Si₂Ge-back-bonded Ge dangling bond near the interface of SiO2 with strain-free Si0.25Ge0.75(001), 1.4 Å into the Si0.25Ge0.75 from interface 1, total charge 0, reaction: Ge• + HF → Ge-F + H; r2SCAN+rVV10 (remark: one path at one site in one model; the released atom ends up bonded, not free; not checked against measurements); forward barrier 1.63 eV; reverse barrier 1.31 eV; reaction energy (final less initial state) 0.32 eV
NiCl2(10-14), reaction Ni* + 2 Cl* + CH3OH(g) → Ni vacancy + NiCl(OCH3)(g) + HCl(g) at a top Ni atom (originally bonded to 5 Cl), 1.44 nm² cell; r2SCAN+rVV10 (remark: this method missed its lab check on which materials etch); overall reaction energy per atom removed 4.04 eV
Ta((CH3)3CN)(N(CH3)2)3(NH) adsorbed on N-terminated ε-TaN(10-11); rev-vdW-DF2 (remark: this method missed its lab check); formation energy (against Ta(s), CH4(g), NH3(g) and H2(g)) 2.67 eV
dissociative electron capture by HfF2(NH2) in the gas phase giving HfF2 + NH2⁻; ωB97M-V//ωB97X-D3(BJ) (remark: not checked against measurements; the spin-orbit correction may lower a closed shell slightly too much); thermochemical threshold energy at 0 K 3.64 eV
low-density amorphous structure of InGaZnO4 at 4.75 grams per cubic centimetre, nearest metal to an H on metal at an O vacancy holding one H (charge -1; with two electrons trapped on metals); HSE06 on r2SCAN geometries (remark: such values missed their lab check, which had only other elements; a learned potential made the glass; some sites may ionize in a larger cell; some sites aren't minima in HSE06; most sites are probably less stable than at charge +1); size of the quadrupole coupling C_Q of ¹¹⁵In (mean over 4 sites where that is In) 251 MHz; size of the quadrupole coupling C_Q of ¹¹⁵In (lowest of 4 sites where that is In) 89 MHz; size of the quadrupole coupling C_Q of ¹¹⁵In (highest of 4 sites where that is In) 436 MHz; scatter (1σ) of the size of the quadrupole coupling C_Q of ¹¹⁵In (over 4 sites where that is In) 164 MHz
gaseous Ga(C5Me5)Me, name: methyl(pentamethylcyclopentadienyl)gallium; binary-encounter-Bethe (BEB) theory on Hartree-Fock orbitals with an ωB97M-V threshold (remark: not checked against measurements); electron-impact ionization rate coefficient (Maxwellian electrons, kT = 2 eV) 2.1e-15 m³/s; electron-impact ionization rate coefficient (Maxwellian electrons, kT = 3 eV) 1e-14 m³/s; electron-impact ionization rate coefficient (Maxwellian electrons, kT = 5 eV) 4.9e-14 m³/s; electron-impact ionization rate coefficient (Maxwellian electrons, kT = 10 eV) 2.2e-13 m³/s
AlN(0001) with 3/4 ML NH2 and 1/4 ML NH3 on the top-layer Al atoms, reaction N-H* + MoOCl4 → N-MoCl4(OH)*, 1.00 nm² surface unit cell, gas-phase pressure of 10 Pa; transition-state theory on HSE06-D3(BJ)//r2SCAN+rVV10 (remark: r2SCAN+rVV10 missed its lab check on sticking probabilities; an electron probably moves on adsorption; its electronic state is in doubt; other bonds change too; the adsorbed molecule is an ion; the polar slab has an unscreened field; with estimated vibrations); log10 of the rate constant of the reaction from the adsorbed state in s⁻¹ (250 °C) 4.5
cleavage of the ICl–Cl bond in gas-phase ICl2; CCSD(T)//ωB97X-D3(BJ) (remark: not checked against measurements); bond dissociation energy at 0 K 0.78 eV
single manganese adatom on suspended monolayer GaSe without defects; HSE06+rVV10 on r2SCAN+rVV10 geometries (remark: not checked against measurements; a trap on the path costs more to leave); barrier to pass through the sheet from where it lands 0.87 eV
wurtzite CdS, Cu interstitial; DD-RSH-CAM; distance from the Cu atom to its nearest neighbour, S (charge +2) 2.26 Å; distance from the Cu atom to its nearest neighbour, S (charge +1) 2.32 Å
gas-phase reaction Ru(cymene) + Si(NH2)4 → RuH(NHSi(NH2)3)(cymene), second reactant: a molecular model of an amino group; surface modeled: silicon nitride; cymene: p-cymene; PBE0-D3(BJ)//ωB97X-D3(BJ) (ωB97X-V for some structures) (remark: not checked against measurements; the new group bends back onto the metal, which a surface may not allow); reaction enthalpy at 298 K -202.9 kJ/mol
phosphosilicate glass with one P to eight Si (modelled as Si32P4O74), reaction P=O + NH3 → P(NH2)-OH of one molecule with one P=O bond, lowest found in a search over such bonds; PBE0-D3(BJ) on r2SCAN+rVV10 geometries (remark: barely checked against measurements; the glass is a bond-switching model; probably about 0.2 eV too low, to judge by coupled cluster on molecules); transition-state energy (relative to the free gas and the empty glass) 1.14 eV
amorphous SiO2 bearing 4.1 OH groups per square nanometer, Al atom (bonded to 3 C, and to O of the surface) of intact adsorbed AlEt3, 0.69 nm⁻² coverage; r2SCAN on r2SCAN+rVV10 geometries (remark: one small patch, and a learned potential made the glass; the surface is metastable, as it has a lower form; at best metastable, as a reacted form is lower); Bader charge of Al (ground state) 2.29 e; Bader charge of Al (with the core hole, counting its charge) 2.35 e; adsorbate's gain of Bader electrons with the core hole (which overstates the charge transfer) 0.12
TiSi(210) surface reaction SiClCH3* → SiCH3* + Cl* (Si-terminated slab, cell edges b < c < a); optB88-vdW//rev-vdW-DF2 (remark: not checked against measurements); reaction energy (each species adsorbed separately) 0.15 eV
cleavage of hydrogen from surface-bound CHNH2, with CHNH and H both staying adsorbed, on tetragonal WSi2(112) terminated by silicon; harmonic transition-state theory on r2SCAN+rVV10//rev-vdW-DF2 (remark: the same calculation in rev-vdW-DF2 missed its lab check on barriers; the surface itself rearranges); log10 of the forward rate constant in s⁻¹ (200 °C) 5.4; log10 of the forward rate constant in s⁻¹ (300 °C) 6.9; log10 of the forward rate constant in s⁻¹ (400 °C) 7.9
O vacancy near the o-Hf0.5Zr0.5O2(100)/a-Al2O3 interface, 0.7 Å into the amorphous Al2O3 from interface 1, total charge +2, reaction: H in the O vacancy + H on a nearby anion → the vacancy + H2; r2SCAN meta-GGA (remark: one path at one site in one model; the reactants have a lower arrangement; not checked against measurements); forward barrier 0.49 eV; reaction energy (final less initial state) 0.30 eV
hydroxylated m-HfO2(001), OH_br density = 7.6 nm⁻² (br = bridging), reaction O-H* + Ti(OiPr)4 → O-Ti(OiPr)3* + iPrOH (first ligand exchange), 1.06 nm² surface cell; r2SCAN+rVV10; zero-point correction to the adsorption energy before reaction 0.02 eV; zero-point correction to the reaction energy (from the separated reactants to the separated products) 0.01 eV
the gas-phase dissociative ionization e⁻ + SiH3(iBu) → SiH3 + iBu⁺ (rearranged) + 2 e⁻; r2SCAN-D4//ωB97X-D3(BJ) (remark: not checked against measurements); thermochemical threshold energy at 0 K 9.75 eV
gas-phase reaction ZrCl3(acac) → ZrCl2(acac) + Cl, acac: acetylacetonato; PBE0-D3(BJ) (remark: not checked against measurements); bond dissociation enthalpy at 298 K 395.9 kJ/mol; reaction entropy at 298 K and 1 bar 121 J/(mol K)
gaseous GaMe2(GeH3), name: (germyl)dimethylgallium; binary-encounter-Bethe (BEB) theory on Hartree-Fock orbitals with an ωB97M-V threshold (remark: not checked against measurements); total electron-impact ionization cross section at 10 eV 0.200 Å²; total electron-impact ionization cross section at 12 eV 0.766 Å²; total electron-impact ionization cross section at 15 eV 2.31 Å²; total electron-impact ionization cross section at 20 eV 5.73 Å²; total electron-impact ionization cross section at 30 eV 10.2 Å²; total electron-impact ionization cross section at 50 eV 13.3 Å²
a-GaZnO (Ga:Zn = 1:5), Zn atom (bonded to 4 O; 3.25 Å from the defect) at an O vacancy holding one H (charge -1; as H on metal; the missing O was bonded to 1 Ga and 3 Zn; nearest metals Zn at 1.4 Å, Zn at 1.9 Å, Zn at 2.0 Å, Ga at 2.3 Å and Zn at 3.3 Å); HSE06 on r2SCAN geometries (remark: such values missed their lab check; a learned potential made the glass; it may ionize in a larger cell; metals trap two of the electrons, and in HSE06 such forms are almost never as stable as charge +1); quadrupole coupling C_Q of ⁶⁷Zn 29.8 MHz
gas-phase dissociative electron attachment e⁻ + AlH(OMe)2 → AlH(OMe) + OCH3⁻; PBE0-D3(BJ)//ωB97X-D3(BJ) (remark: not checked against measurements); thermochemical threshold energy at 0 K 3.24 eV
the transition state in the aqueous cleavage of the Si-Si bond of SiH(SiH3)2-SiH3 (a cluster model of silicon) by HF, 3 further explicit waters, etchant at 1 mol/L, direct path with no adduct; at this point: Si-F forms, Si-Si breaks and 3 H transfers; B3LYP-D4/C-PCM; Si-Si distance (bond to the leaving group) 3.469 Å; magnitude of the imaginary frequency 578 cm-1; Si-F distance (forming bond) 1.666 Å; angle between the forming bond and the bond to the leaving group 178 degrees
pristine ruthenium (0001) substrate, surface Ru atom (bonded to 9 Ru, and to Si and I of the adsorbate; 0.1 Å above the adsorbate-free surface's top heavy atom) beside reacted SiH2I2 (split into Si (on Ru), 2 × H (on Ru) and 2 × I (on Ru)), 0.99 nm⁻² coverage; PBEsol ΔSCF on r2SCAN+rVV10 geometries (remark: its lab check passed, but had no case like this; other products may be lower); core-level Ru 3d5/2 binding energy (from the Fermi level, calibrated to one measured line) 279.71 eV; core-level Ru 3d5/2 binding-energy shift (relative to the substrate's own line) -0.28 eV
elementary step N(CH3)2* + * → CH3NCH2* + H* on Ir(111); r2SCAN+rVV10//rev-vdW-DF2 (remark: not checked against measurements); reaction energy (each species adsorbed separately) -0.60 eV
the gas-phase dissociative electron attachment e⁻ + PCl2(OSiMe3) → PCl(OSiMe3)⁻ + Cl; B2GP-PLYP-D3(BJ)//ωB97X-D3(BJ) (remark: not checked against measurements); thermochemical threshold energy at 0 K 2.52 eV
zinc-blende-type GaN alloyed with Zn and Mo at cation fractions of 12.5% and 4.17%, respectively, zero pressure, one Ga40Zn6Mo2N48 SQS; r2SCAN+rVV10; mean Bader charge of Ga 1.65 e; mean Bader charge of Zn 1.11 e; mean Bader charge of Mo 2.24 e; mean Bader charge of N -1.61 e
electron-attachment-induced OH loss from gas-phase WCl4(OH) giving WCl4⁻; ωB97M-V//ωB97X-D3(BJ) (remark: not checked against measurements); thermochemical threshold energy at 0 K 1.15 eV
amorphous Al2O3 surface bearing 7.2 OH groups per nm², reaction O-H* + SiH2Cl2 → O-SiH2Cl* + HCl, 1.11 nm² surface unit cell, gas-phase pressure of 10 Pa; transition-state theory on rev-vdW-DF2//r2SCAN+rVV10 (remark: not checked against measurements; one patch of a glass that a learned potential made; other bonds change too; the slab has a lower form); Arrhenius activation energy of desorption of the gaseous product (250 °C) 0.35 eV; log10 of the rate constant of desorption of the gaseous product in s⁻¹ (250 °C) 11.7
vapor-phase oxidative addition (OA) step CuCl + SiH2Cl2 → Cu(SiH2Cl)Cl2; transition-state theory with Eckart tunneling on PBE0-D3(BJ)//ωB97X-D3(BJ) (remark: the same calculation in ωB97M-V missed its lab check on rates; needs a change of spin, so may be far slower; may be far slower at low pressure; a path in another spin may be far faster); log10 of the rate constant in cm³ molecule⁻¹ s⁻¹ (100 °C, triplet path, high-pressure limit) -43.1; log10 of the rate constant in cm³ molecule⁻¹ s⁻¹ (200 °C, triplet path, high-pressure limit) -36.7; log10 of the rate constant in cm³ molecule⁻¹ s⁻¹ (300 °C, triplet path, high-pressure limit) -32.5; log10 of the rate constant in cm³ molecule⁻¹ s⁻¹ (400 °C, triplet path, high-pressure limit) -29.5
HfF4(100) with one added HfF4 unit, reaction Hf* + 4 F* + 4 HCl(g) → HfCl4(g) + 4 HF(g) at the added Hf atom (originally bonded to 6 F), 1.52 nm² cell; rev-vdW-DF2//r2SCAN+rVV10 (remark: r2SCAN+rVV10 missed its lab check on which materials etch); overall reaction energy per atom removed 2.22 eV
a 3-layer stack of BN in Ab Bc Ab stacking, sites lettered from the bottom, anions in capitals, in an applied vertical field D/ε0, positive upward, atoms held fixed; HSE06 on r2SCAN+rVV10 geometries (remark: not checked against measurements); computed band gap at 0 V/nm 5.712 eV